We ran ωB97X-D3(BJ) on the TS of the protolysis Nb(CH3)3Cl2(g) + HCOOH(g) → Nb(HCOO)(CH3)3Cl(g) + HCl(g) (reaction path with 2S+1 = 1) and found that its Nb-Cl distance (breaking bond) is 2.91 Å, its Nb-Cl Mayer bond order (breaking bond) is 0.39, its H-O distance (breaking bond) is 1.36 Å, its H-O Mayer bond order (breaking bond) is 0.28, its Nb-O distance (forming bond) is 2.07 Å and its Nb-O Mayer bond order (forming bond) is 0.55.